According to r2SCAN, ReW [Pm-3m, #221] has a near-Fermi-level density of states (DOS, window half-width ≈ 0.2 eV) of 0.809 states/eV per atom.